CaAuF5 (space group P-1); HSE06; volume 18.6 Å³ per atom
orthorhombic Cu5Au3 (space group Cmmm, orthorhombic), under biaxial strain of -2.4% in the (001) plane; MACE-MPA-0 (machine-learned potential); lowest optical phonon at the zone centre (negative if imaginary) 47.33 cm⁻¹
tetragonal Ni2PdPtSi2 (space group P4mm, tetragonal), uniaxial strain ∥ [001]: +1.6%, transverse dimensions constant; LDA; calculated band gap 0.00 eV
rhombohedral PbCd4S4Se (space group R3m, rhombohedral); HISS; calculated band gap 2.11 eV
monoclinic SnZnNa2SeS3 (space group Cm, monoclinic); PET-OMAD-S (machine-learned potential); volume 25.4 Å³ per atom
ZnReO3 (space group R-3); PBEsol; bulk modulus 210 GPa
BaCaIn2N2 (space group Imma); PBEsol (remark: without LO-TO splitting); top optical phonon 589 cm⁻¹
CdZn6O7 (space group R3m); MACE-MPA-0 (machine-learned potential) (remark: without LO-TO splitting); top optical phonon 554 cm⁻¹